[r2SCAN+rVV10] MgAg2Te2 (space group P-3m1): magnetization M = 0.00 μ_B/atom
[r2SCAN+U+rVV10] VMnCs2Br6 (space group Fm-3m): calculated energy gap = 2.15 eV